DFT results

| Formula | Functional | Remark | Result |
|---|---|---|---|
| β-Al0.25In0.25Ga1.5O3/β-Al0.75In0.5Ga0.75O3 on β-Al0.25In0.25Ga1.5O3(−201) | a dielectric-dependent hybrid + SOC | - | conduction band offset ΔE_c (positive if lower in β-Al0.25In0.25Ga1.5O3) 0.154 eV; computed band gap of β-Al0.25In0.25Ga1.5O3 4.949 eV; computed band gap of β-Al0.75In0.5Ga0.75O3 4.972 eV |
| LiO (10-10) (P63/mmc)/Ba2ZrO4 (001) (I4/mmm) heterojunction | r2SCAN+rVV10 with HSE06 band edges | - | valence band offset ΔE_v (positive if lower in Ba2ZrO4) -0.50 eV; conduction band offset ΔE_c (positive if lower in Ba2ZrO4) -0.74 eV |
| amorphous Ge0.7Si0.3O1.71N0.19/4H-SiC interface | r2SCAN with hybrid band edges | a learned potential made the glass | ΔE_v (barrier for holes from 4H-SiC into Ge0.7Si0.3O1.71N0.19) 2.466 eV |
| crystalline MoZrN2 on amorphous Al2O3 with 2 O/nm² between them | DFT-r2SCAN | a learned potential made the glass; this method failed its lab check | EWF 4.178 eV |
| Ir (111) (Fm-3m) on a BaGeF6 (11-20) (R-3m) substrate | r2SCAN+rVV10 | - | closest atomic contact across the interface 2.46 angstrom; interface dipole 0.65 eV |
| PtCoO2 (01-12) (R-3m) on a TiO2 (100) (P42/mnm) substrate | r2SCAN+rVV10 | this method failed a lab check: work of separation | ideal work of separation 0.76 J/m² |
| TaB2 on CdSe(0001) | r2SCAN with HSE06 band edges | this method failed a lab check: a barrier's change between two contacts on one III–V crystal; this method failed a lab check: a barrier's change between two nitrides or other such compounds on Si or Ge | E_c − E_F at the interface -0.45 eV; E_F − E_v at the interface 1.86 eV |
| NiGe (101) (Pnma) deposited on SiC (110) (F-43m) | r2SCAN+rVV10 with HSE06 band edges | this method failed a lab check: a barrier's change between two metals on one substrate | E_c − E_F at the interface 0.56 eV; E_F − E_v at the interface 1.66 eV |
| Pm-3m VRh3(110) on F-43m HoNiSb(110) | r2SCAN+rVV10 | this method failed a lab check: work of separation | ideal work of separation 3.59 J/m² |
| double-layer MnSiTe3 | r2SCAN+rVV10 | - | normal stiffness K_n 41.4 GPa/nm; in-plane interlayer spring constant per unit area (k_∥) 6.7 GPa/nm; interlayer gap between outermost atomic planes 3.374 angstrom |
| Fm-3m Ag(100) on P-4m2 Si3Ge(210) [diamond structure (310)] | r2SCAN+rVV10 | - | closest atomic contact across the interface 2.52 angstrom; interface dipole -0.54 eV |
| α-Ga2O3 (0001)/YGe interface | r2SCAN with HSE06 band edges | this method failed its lab check | E_c − E_F at the interface 0.05 eV; E_F − E_v at the interface 4.57 eV |
| crystalline HfZrN2/amorphous Al2O3 interface, with 2 O/nm² at the interface | r2SCAN with HSE06 band edges | a learned potential made the glass; doubtful | E_F − E_v at the interface 4.506 eV |
| PbTiO3 (100) (P4mm) on a RuTe2 (100) (Pa-3) substrate | r2SCAN+rVV10 | - | ideal work of separation 0.48 J/m²; closest atomic contact across the interface 2.92 angstrom; interface dipole 0.26 eV |
| NbN (100) (Fm-3m) on an As2Te3 (001) (C2/m) substrate | r2SCAN+rVV10 | - | closest atomic contact across the interface 2.72 angstrom; interface dipole -1.41 eV |
| crystalline Re/amorphous HfSiO4 interface, with 2 O/nm² at the interface | DFT-r2SCAN | a learned potential made the glass | vacuum work function of the separated metal slab 5.074 eV; W_sep (unrelaxed) 1.186 J/m² |